DFT results

trigonal yttrium oxyfluoride, tungsten interstitial (W_{i}) | DD-RSH-CAM (remark: further charges may be stable) | transition level (4+/6+) above Ev: 2.50 eV | transition level (4+/6+) below Ec: 6.04 eV | transition level (3+/4+) above Ev: 3.56 eV | transition level (3+/4+) below Ec: 4.97 eV | triple donor level (2+/3+) above Ev: 3.79 eV | triple donor level (2+/3+) below Ec: 4.75 eV
Ga3AlP4 (I-42m), O on P's site | r2SCAN with HSE06 band edges | donor level (0/1+) above Ev: 1.38 eV | donor level (0/1+) below Ec: 0.91 eV | acceptor level (1-/0) above Ev: 1.57 eV | acceptor level (1-/0) below Ec: 0.71 eV
nickel tungstate (P2/c), (010) slab, outermost layer 2 O, subsurface Ni | r2SCAN+U | energy separation of unfilled surface states below the conduction-band bottom: 0.18 eV | mean tensile surface stress (τ11 + τ22)/2: 1.4 N/m
wurtzite gallium nitride (P63mc), substitutional aluminum on the gallium site (Al_{Ga}) | hybrid DFT (HSE06) (remark: shallow levels aren't counted) | energetically favoured charge state throughout the gap: 0 e
Cu2 Hg1 S3 Si1 Te1 (Cm), (110) slab, outermost layer half a plane of Hg, subsurface S, from the bulk band edges | DFT (r2SCAN) | ionization potential (IP): 5.04 eV
Cd1 Te2 Zn1 (I-42d) | r2SCAN+rVV10 | V/N: 31.2 Å³ per atom
HZO (Pc), fluorine–silicon defect pair (F_{O}–Si_{Hf}), an ordered alloy | hybrid DFT (HSE06) (remark: some electrons of Si_Hf(-2) may be the host's own) | association energy (energy cost of separating the pair) for F_{O}¹⁺ + Si_{Hf}²⁻ ⇌ (F_{O}-Si_{Hf})¹⁻: 0.64 eV
Gd1 O6 Ru1 Sr2 (P21/c), (001) slab, outermost layer O, subsurface 2 Sr, from the bulk band edges | hybrid DFT (HSE06) | electron affinity (EA): 2.25 eV
IGZO (P2/m), fluorine–tin defect pair (F_{O}–Sn_{Ga}), an ordered alloy | hybrid DFT (HSE06) (remark: shallow levels aren't counted) | maximum stable defect charge q: 2 e | lowest stable charge state q_min: 0 e
O5 S1 Zn2 (C2/m), (20-1) slab, outermost layer O, subsurface 2 Zn, from the bulk band edges | DFT (r2SCAN) | electron affinity (EA): 4.07 eV
Hf1 O8 Zr3 (I-42m), hydrogen interstitial (H_{i}) | r2SCAN with HSE06 band edges | transition level (1-/1+) above Ev: 3.97 eV | transition level (1-/1+) below Ec: 1.85 eV
tetragonal SiS2 (I-42d), S vacancy | DD-RSH-CAM | transition level (0/2+) above Ev: 1.60 eV | transition level (0/2+) below Ec: 3.30 eV | acceptor level (1-/0) above Ev: 3.87 eV | acceptor level (1-/0) below Ec: 1.04 eV | double acceptor level (2-/1-) above Ev: 4.11 eV | double acceptor level (2-/1-) below Ec: 0.80 eV